DFT results

Within r2SCAN+rVV10, Ag2SeO4 (Fddd) is found to have a net magnetization of 0.00 Bohr magnetons per atom.